Simulation summary

Within PET-OMat-S (machine-learned potential), LaY2Li2Ag in I4mm is found to have a mixing energy relative to LaY₂Ag₃ and LaY₂Li₃ in the P4/mmm structure of -12.93 meV per atom.
AlPt₂Ti₂Sb in I4̄2d, #122 was studied in r2SCAN (remark: doubtful), where its harmonic mean of the directional hole effective masses equals 0.994 m0.